Ba6BiSe2Br3 [C2/m] was studied in r2SCAN+rVV10, where its electrons per atom (filled shells, Se 4p) equals 5.4, its band centre from the Fermi level (filled shells, Se 4p) equals -3.87 eV, its electrons per atom (filled shells, Br 4p) equals 5.8 and its band centre from the Fermi level (filled shells, Br 4p) equals -6.18 eV.

Within r2SCAN, Mn2NbV [#225] is found to have an electrons per atom (filled shells, Nb 4d) of 4.5, a band centre from the Fermi level (filled shells, Nb 4d) of -2.46 eV, an electrons per atom (filled shells, V 3d) of 3.8, a band centre from the Fermi level (filled shells, V 3d) of -1.89 eV, an electrons per atom (filled shells, Mn 3d) of 5.8 and a band centre from the Fermi level (filled shells, Mn 3d) of -2.30 eV.

Within r2SCAN, As3YZr2 [#71] is found to have an electrons per atom (filled shells, Y 4d) of 2.2, an electrons per atom (filled shells, Zr 4d) of 3.0, a band centre from the Fermi level (filled shells, Zr 4d) of -3.23 eV, an electrons per atom (filled shells, As 4s) of 1.5, a band centre from the Fermi level (filled shells, As 4s) of -11.68 eV and an electrons per atom (filled shells, As 4p) of 3.9.

Al4SrY [#216] was studied in r2SCAN, where its electrons per atom (filled shells, Y 4d) equals 2.2, its band centre from the Fermi level (filled shells, Y 4d) equals -1.79 eV, its electrons per atom (filled shells, Al 3p) equals 2.4 and its band centre from the Fermi level (filled shells, Al 3p) equals -2.85 eV.

MnNbS5 [#11] was studied in r2SCAN+rVV10, where its electrons per atom (filled shells, Mn 3d) equals 5.3, its band centre from the Fermi level (filled shells, Mn 3d) equals -3.69 eV, its electrons per atom (filled shells, Nb 4d) equals 4.0, its electrons per atom (filled shells, S 3p) equals 4.4 and its band centre from the Fermi level (filled shells, S 3p) equals -4.00 eV.

Within r2SCAN, B2TeTi5 [#140] is found to have an electrons per atom (filled shells, Te 5p) of 4.3 and a band centre from the Fermi level (filled shells, Te 5p) of -5.17 eV.

Co5Mn3O16 [#8] was studied in r2SCAN+U, where its electrons per atom (filled shells, Co 3d) equals 6.9, its band centre from the valence band top (filled shells, Co 3d) equals -3.45 eV, its electrons per atom (filled shells, Mn 3d) equals 4.8, its band centre from the valence band top (filled shells, Mn 3d) equals -3.86 eV, its electrons per atom (filled shells, O 2p) equals 4.8 and its band centre from the valence band top (filled shells, O 2p) equals -3.14 eV.

Within r2SCAN, Ga5Mg4Zn2 [#10] is found to have an electrons per atom (filled shells, Zn 3d) of 10, a band centre from the Fermi level (filled shells, Zn 3d) of -7.85 eV, an electrons per atom (filled shells, Ga 4s) of 1.4, a band centre from the Fermi level (filled shells, Ga 4s) of -6.07 eV, an electrons per atom (filled shells, Ga 4p) of 2.7 and a band centre from the Fermi level (filled shells, Ga 4p) of -3.40 eV.

Within r2SCAN+rVV10, CsKAgI3 [P21/m] is found to have an electrons per atom (filled shells, Cs 5p) of 6.0, a band centre from the valence band top (filled shells, Cs 5p) of -7.33 eV, an electrons per atom (filled shells, K 3p) of 6.0, a band centre from the valence band top (filled shells, K 3p) of -12.48 eV, an electrons per atom (filled shells, Ag 4d) of 9.9 and a band centre from the valence band top (filled shells, Ag 4d) of -2.76 eV.

Al2Ga8La3Ni [#47] was studied in r2SCAN, where its electrons per atom (filled shells, La 5d) equals 2.1, its band centre from the Fermi level (filled shells, La 5d) equals -2.19 eV, its electrons per atom (filled shells, La 4f) equals 0.1, its band centre from the Fermi level (filled shells, La 4f) equals -1.62 eV, its electrons per atom (filled shells, Ni 3d) equals 8.9 and its band centre from the Fermi level (filled shells, Ni 3d) equals -2.32 eV.

CoYZn4 [#51] was studied in r2SCAN, where its electrons per atom (filled shells, Y 4d) equals 2.7, its band centre from the Fermi level (filled shells, Y 4d) equals -1.99 eV, its electrons per atom (filled shells, Co 3d) equals 8.2, its band centre from the Fermi level (filled shells, Co 3d) equals -1.57 eV, its electrons per atom (filled shells, Zn 3d) equals 10 and its band centre from the Fermi level (filled shells, Zn 3d) equals -7.31 eV.

Within r2SCAN, Ba2Pd3RhSb4 [#115] is found to have an electrons per atom (filled shells, Ba 5p) of 6.0, a band centre from the Fermi level (filled shells, Ba 5p) of -13.54 eV, an electrons per atom (filled shells, Rh 4d) of 8.6, a band centre from the Fermi level (filled shells, Rh 4d) of -2.13 eV, an electrons per atom (filled shells, Pd 4d) of 9.4 and a band centre from the Fermi level (filled shells, Pd 4d) of -3.24 eV.

Within r2SCAN, AmNbO4 [#13] is found to have an electrons per atom (filled shells, O 2p) of 4.8 and a band centre from the valence band top (filled shells, O 2p) of -4.09 eV.

BaO6PuSr [#149] was studied in r2SCAN, where its electrons per atom (filled shells, O 2p) equals 4.7 and its band centre from the valence band top (filled shells, O 2p) equals -1.82 eV.

Within r2SCAN, Ag12In3Mg [#123] is found to have an electrons per atom (filled shells, Ag 4d) of 9.8, a band centre from the Fermi level (filled shells, Ag 4d) of -5.11 eV, an electrons per atom (filled shells, In 5s) of 1.4, a band centre from the Fermi level (filled shells, In 5s) of -5.94 eV, an electrons per atom (filled shells, In 5p) of 2.6 and a band centre from the Fermi level (filled shells, In 5p) of -3.33 eV.

AsCo2P [#11] was studied in r2SCAN, where its electrons per atom (filled shells, Co 3d) equals 8.0, its band centre from the Fermi level (filled shells, Co 3d) equals -2.42 eV, its electrons per atom (filled shells, As 4s) equals 1.7, its band centre from the Fermi level (filled shells, As 4s) equals -12.24 eV, its electrons per atom (filled shells, As 4p) equals 3.5 and its band centre from the Fermi level (filled shells, As 4p) equals -4.95 eV.

C3H11AlOSi [C2/c] was studied in r2SCAN+rVV10, where its electrons per atom (filled shells, C 2p) equals 3.7, its band centre from the valence band top (filled shells, C 2p) equals -3.07 eV, its electrons per atom (filled shells, O 2p) equals 5.2 and its band centre from the valence band top (filled shells, O 2p) equals -3.81 eV.

NaFe(PO4)F [Pbcn] was studied in r2SCAN+U, where its electrons per atom (filled shells, F 2p) equals 5.7 and its band centre from the valence band top (filled shells, F 2p) equals -3.37 eV.

Within r2SCAN+U, BaFe2NdO5 [#123] is found to have an electrons per atom (filled shells, Ba 5p) of 5.9, a band centre from the valence band top (filled shells, Ba 5p) of -12.76 eV, an electrons per atom (filled shells, Nd 5d) of 1.3, a band centre from the valence band top (filled shells, Nd 5d) of -4.51 eV, an electrons per atom (filled shells, Fe 3d) of 5.9 and a band centre from the valence band top (filled shells, Fe 3d) of -6.12 eV.

Within r2SCAN+rVV10, C14H18Cl2N2Pd [#2] is found to have an electrons per atom (filled shells, C 2p) of 2.9, a band centre from the valence band top (filled shells, C 2p) of -4.99 eV, an electrons per atom (filled shells, Cl 3p) of 5.6 and a band centre from the valence band top (filled shells, Cl 3p) of -1.69 eV.

Ag2SbTe5 [#2] was studied in r2SCAN+rVV10, where its electrons per atom (filled shells, Te 5s) equals 1.9, its band centre from the Fermi level (filled shells, Te 5s) equals -11.70 eV, its electrons per atom (filled shells, Te 5p) equals 4.2 and its band centre from the Fermi level (filled shells, Te 5p) equals -3.43 eV.

Within r2SCAN, Ag3AlBa2Ge4 [#115] is found to have an electrons per atom (filled shells, Ge 4s) of 1.6, a band centre from the Fermi level (filled shells, Ge 4s) of -8.23 eV, an electrons per atom (filled shells, Ge 4p) of 3.3 and a band centre from the Fermi level (filled shells, Ge 4p) of -2.52 eV.

Within r2SCAN+U, F7O5V4 [#1] is found to have an electrons per atom (filled shells, V 3d) of 2.8, a band centre from the valence band top (filled shells, V 3d) of -3.71 eV, an electrons per atom (filled shells, O 2p) of 4.6, a band centre from the valence band top (filled shells, O 2p) of -3.46 eV, an electrons per atom (filled shells, F 2p) of 5.6 and a band centre from the valence band top (filled shells, F 2p) of -4.42 eV.

Within r2SCAN+U, Li3CuB3O7 [P-1] is found to have an electrons per atom (filled shells, Cu 3d) of 9.2, a band centre from the valence band top (filled shells, Cu 3d) of -3.14 eV, an electrons per atom (filled shells, B 2p) of 1.1, a band centre from the valence band top (filled shells, B 2p) of -5.07 eV, an electrons per atom (filled shells, O 2p) of 5.1 and a band centre from the valence band top (filled shells, O 2p) of -3.29 eV.